Simulation summary

RPBE on r2SCAN geometries run on dinickel silicide (No. 62), niobium atom occupying a nickel lattice site (Nb(Ni)), lowest-energy inequivalent site, rich limits bounded by the elemental phases or spontaneous vacancy formation, competing compounds not considered (remark: not checked against measurements) finished: solution energy (Ni-rich, Nb from bulk Nb) = 0.77 eV, solution energy (Si-rich, Nb from bulk Nb) = 0.00 eV
RPBE on rescaled r2SCAN geometries run on titanium nitride (No. 225), C at a vacancy trap on the Ti sublattice, C-N coordination number 1, off-lattice host N, incl. vacancy formation, μ_C from diamond, μ_Ti from the pure element (remark: not checked against measurements) finished: solution energy (without zero-point energy) = 6.99 eV
HSE06 on r2SCAN geometries run on one excess Ag atom in hydrogenated a-SiCN at 39 at.% H, net charge 0, mean of per-cell minimum-energy sites (remark: not checked against measurements; the glass is a bond-switching model) finished: solution energy (against a free Ag atom) = -0.27 eV
PBEsol on r2SCAN geometries run on niobium trialuminide (No. 139), bismuth atom occupying a niobium lattice site (Bi(Nb)) (remark: not checked against measurements) finished: solution energy (against bulk Bi and bulk Nb) = 5.47 eV